- pristine platinum (111) surface, one impact of a neutral 4 eV Xe atom, incident at 45° from the normal, on a line that passes 1.53 Å from Pt at the top and 1.54 Å from Pt at the top, slab at 0 K: r2SCAN molecular dynamics (remark: not checked against measurements; one trajectory, not a mean) no. of slab bonds still broken at the end 0.00
- Si(100)-(2×1), with one F on each dimer atom, one impact of a neutral 15 eV Ar atom, incident along the normal, on a line that passes 1.31 Å from Si 2.5 Å below the top and 0.63 Å from Si 3.9 Å below the top, slab at 0 K: r2SCAN molecular dynamics (remark: not checked against measurements; one trajectory, not a mean) no. of slab bonds still broken at the end 0.00
- bare W(110), one impact of a neutral 25 eV Ar atom, incident along the normal, aimed at a point 0.1 Å from the middle of the widest gap between the top atoms, on a line that passes 1.57 Å from W at the top and 1.73 Å from W at the top, slab at 0 K: r2SCAN molecular dynamics (remark: not checked against measurements; one trajectory, not a mean) no. of slab bonds still broken at the end 0.00
- MoS2 in the monolayer limit, one impact of a neutral 5 eV H atom, incident along the normal, aimed at a point 0.1 Å from the highest Mo atom, on a line that passes 1.77 Å from S at the top and 1.80 Å from S at the top, slab at 0 K: r2SCAN molecular dynamics (remark: not checked against measurements; one trajectory, not a mean) no. of slab bonds still broken at the end 0.00